1. YRhZn₂(001) surface (#63): r2SCAN workfunction 4.07 eV
2. tetragonal spinel LiZnNbO₄: HSE06 net spin moment 0.00 μB/atom
3. In₂(CN₂)₃ (#167): DD-r2SCANH with spin-orbit coupling calculated band-gap energy 4.50 eV
4. Ta₄WSi₃ (#140): r2SCAN shear modulus of elasticity 131 GPa, elastic modulus 332 GPa
5. AgZnGaSe₃ (#122): r2SCAN+rVV10 compression modulus 64 GPa
6. Mg₁₄CdSn (#187): r2SCAN shear modulus of elasticity 19 GPa, elastic modulus 50 GPa
7. Hf4NiGe4 (Pnma): PBEsol enthalpy of formation -0.68 eV/atom
8. YbPtSb(110) surface (#216): r2SCAN+rVV10 surface energy 1.25 J/m2
9. YAlSe3 (P21/c): r2SCAN+rVV10 atomic volume 25.9 Å3/atom
10. CuV₂O₆ (#2), metal: Li: r2SCAN+U reductive stability limit versus lithium metal 3.50 V, Q_red (first step, Li uptake) 51 mAh/g
11. LuAgS2 (I41/amd): HSE06 calculated smallest direct gap 3.57 eV
12. ZnP (#61): HSE06 calculated band-gap energy 1.41 eV
13. Be2AsN3 (Cmc21): HSE06 atomic volume 8.5 Å3/atom
14. CrB(010) surface (#63): r2SCAN surface energy 2.91 J/m2
15. Zr₂₃TcN₁₂ (#25), spin polarization neglected: r2SCAN atomic volume 15.9 Å3/atom
16. Hf₂NbMn₈Al (#156): r2SCAN compression modulus 87 GPa